When LiPdH (P4/mmm) is calculated with PBEsol + Boltzmann transport with electron-phonon scattering (remark: the same calculation in r2SCAN missed its lab check), the phonon-limited resistivity at 295 K (along a) is 7.23 μΩ cm, the phonon-limited resistivity at 295 K (along c) is 6.37 μΩ cm, the phonon-limited resistivity at 295 K (from the conductivity's mean over directions) is 6.92 μΩ cm and the electron mean free path at 295 K, as ρλ over the phonon-limited resistivity is 20.6 nm.
When the dissociation of adsorbed SiH3I into adsorbed SiH2I and H on the Ni/Si-terminated NiSi(111) surface is calculated with harmonic transition-state theory on optB88-vdW//rev-vdW-DF2 (remark: the same calculation in rev-vdW-DF2 missed its lab check on barriers; DFT didn't follow the whole path), the log10 of the forward rate constant in s⁻¹ (200 °C) is 8.5, the log10 of the forward rate constant in s⁻¹ (300 °C) is 9.0, the log10 of the forward rate constant in s⁻¹ (400 °C) is 9.4, the log10 of the backward rate constant in s⁻¹ (300 °C, per site at unit coverages) is -1.1 and the log10 of the reaction probability per collision from the gas (300 °C) is -1.8.
We ran scalar-relativistic MP2 on an isolated pair of neutral Sr and Xe atoms (lowest electronic state found, classical scattering by the repulsive part of the potential, by centre-of-mass energy) (remark: not checked against measurements) and found that its momentum-transfer cross section (at 100 eV) is 6.25 Å², its momentum-transfer cross section (at 300 eV) is 3.66 Å², its momentum-transfer cross section (at 1000 eV) is 1.91 Å² and its momentum-transfer cross section (at 3000 eV) is 1.01 Å².
We ran rev-vdW-DF2 on the band of the antisymmetric C-H stretch of CH2 bonded to C and N (the higher in wavenumber of 2 such; one mode per cell) at the reacting site after the step Hf(NEtMe)4 → Hf(NEtMe)3* + NEtMe* on bare Si(100), with buckled dimers (p(2×2)) (1.2 nm² cell) (remark: not checked against measurements; the product may have lower forms) and found that its infrared intensity (per cell, field normal to the surface) is 0.0 km/mol.
We ran rev-vdW-DF2 on SiCl3CH3 adsorbed on the Cu (111) facet and found that its C-H bond length within the adsorbate is 1.10 Å, its C-Si bond length within the adsorbate is 1.84 Å and its longest Si-Cl bond length within the adsorbate is 2.06 Å.
We ran r2SCAN-D4//ωB97X-D3(BJ) on electron-impact cracking of FeH(CO)4 gas to Fe(CO)4⁺ + H + 2e⁻ (remark: not checked against measurements; a ground state's spin is unsure) and found that its thermochemical threshold energy at 0 K is 10.33 eV.
We ran a collision-limit estimate on PBE0-D3(BJ) on the gas-phase reaction GeMe3(SH) → GeMe3 + SH (remark: not checked against measurements) and found that its log10 of an upper bound on the high-pressure rate constant in s⁻¹ (200 °C) is -20.7, its log10 of an upper bound on the high-pressure rate constant in s⁻¹ (300 °C) is -14.1 and its log10 of an upper bound on the high-pressure rate constant in s⁻¹ (400 °C) is -9.4.
We ran rev-vdW-DF2 on an adlayer of Cp on Ni-terminated δ-Ni2Si(100) (axes b < a < c) (1.57 nm² cell) (remark: at best metastable in rev-vdW-DF2; a forced packing, past saturation) and found that its work function (5.1 per nm²) is 4.56 eV and its mean Bader charge per adsorbate (5.1 per nm²) is -0.35 e.
We ran HSE06 on V_Si near the interface of SiO2 on the polar faces of 4H-SiC (6.4 Å into the 4H-SiC from interface 2, the C face, (000-1), of 4H-SiC against SiO2, at a site bonded to 4 C) (remark: one site in one model; this method missed its lab check) and found that its isotropic C-13 hyperfine coupling of the atom with the most spin (charge state -2) is 62.7 MHz.
When the gas-phase ion-pair formation e⁻ + AlMe(SMe) → Al(SMe)⁺ + CH3⁻ + e⁻ is calculated with PBE0-D3(BJ)//ωB97X-D3(BJ) (remark: not checked against measurements), the thermochemical threshold energy at 0 K is 10.01 eV.
We ran RPBE on r2SCAN+rVV10 geometries on an MFM capacitor at V = 0 (film: Pca21 Hf0.5Zr0.5O2 (001), both electrodes: W (110)) (8 cation planes thick, ordered alloy, bcc W strained to fit the film, abrupt single-domain model, polarization counted from cubic fluorite, with 1/6 O removed for each outermost cation at its top interface, polarized toward the top interface) (remark: the same calculation in HSE06 missed its lab check) and found that its electron barrier (interface that the polarization points away from) is 1.43 eV, its electron barrier (interface that the polarization points toward) is 1.56 eV, its hole barrier (interface that the polarization points away from) is 2.74 eV and its hole barrier (interface that the polarization points toward) is 2.61 eV.
When benzaldehyde adsorbed on bare Mo(110) (coverage 0.89 per nm², intact) is calculated with vdW-DF2, the shortest bond from adsorbate O to surface Mo is 2.05 Å.
We ran r2SCAN on an O atom (bonded to 1 Ga and 3 Zn; to 4 Zn without the defect; 2.93 Å from the defect) at an O vacancy (charge 0; the missing O was bonded to 2 Ga and 1 Zn; nearest metals Ga at 1.3 Å, Ga at 1.3 Å, Zn at 3.0 Å, Zn at 3.0 Å and Zn at 3.5 Å) in a-In–Ga–Zn–O with cation ratio In:Ga:Zn = 1:3:6 (remark: such values missed their lab check; a learned potential made the glass; includes a lasting rearrangement of the glass) and found that its quadrupole coupling C_Q of ¹⁷O is -3.06 MHz and its field-gradient asymmetry η is 0.71.
When the reaction Si-O + NH3 → Si-NH2 + H-O of one molecule with one Si-O bond in Si2N2O glass (at one 1.61 Å bond picked as typical, with the attacked Si bonded to 3 O and 1 N, and the leaving O to 2 Si at an angle of 122° to the bond) is calculated with PBE0-D3(BJ) on r2SCAN+rVV10 geometries (remark: barely checked against measurements; a learned potential made the glass; probably about 0.2 eV too low, to judge by coupled cluster on molecules; the attacked bond doesn't fully break), the transition-state energy (relative to the free gas and the empty glass) is 2.87 eV.
When a free-standing 0.43 nm thick (111) film of ruthenium aluminide (RuAl) (Pm-3m) (5 atomic layers, both faces Al-terminated) is calculated with PBEsol on rescaled r2SCAN geometries (remark: not checked against measurements), the excess energy over the bulk crystal (0 K, surplus atoms referred to Al metal) is 0.811 eV/atom and the excess energy per nominal surface area (0 K, surplus atoms referred to Al metal) is 2.12 J/m².
When boron-doped tetragonal Hf0.5Zr0.5O2 (space group P42/nmc) with B on 6.25% of its cation sites and compensating vacancies on 1.56% of its O sites (stress-free, one quasi-random Hf15Zr15B2O63 cell) is calculated with r2SCAN (remark: not checked against measurements; the tetragonal cell is distorted, and is tetragonal only on average), the shortest edge of the pseudocubic cell is 5.090 Å, the middle edge of the pseudocubic cell is 5.090 Å and the longest edge of the pseudocubic cell is 5.172 Å.